{"formula": "α-cristobalite SiO2(101) with 4.9 single silanols per nm²", "case": "C atom (in C5H13OSi; bonded to H, O and 2 C) of the adsorbed product of the step O-SiMe2(NMe2)* + iPrOH → O-SiMe2(OiPr)* + HNMe2 (earlier: SiMe2(NMe2)2 binds at O-H and loses NMe2 as HNMe2), coverage 0.61 per nm²", "xc": "r2SCAN on r2SCAN+rVV10 geometries", "remark": "the product may have lower forms", "Q_Bader of C (ground state) [e]": 0.52, "Bader charge of C with the core hole (hole charge included) [e]": -0.57, "core-hole-induced increase in the adsorbate's Bader electron count (overestimates CT)": 0.08}
{"formula": "O-precovered Ru(0001) (0.25 ML, hcp sites, 2×2)", "case": "C atom (bonded to 3 H and N; one of 8 alike) of intact adsorbed Mo(NMe2)4, surface coverage 0.99 nm⁻²", "xc": "r2SCAN on r2SCAN+rVV10 geometries", "remark": "partly dissociated, with a bond stretched by over 18%", "Q_Bader of C (ground state) [e]": 0.27, "Bader charge of C with the core hole (hole charge included) [e]": -0.81, "core-hole-induced increase in the adsorbate's Bader electron count (overestimates CT)": 0.63, "highest minus lowest initial-state C 1s core-level shift (CLS) among like atoms [eV]": 0.85}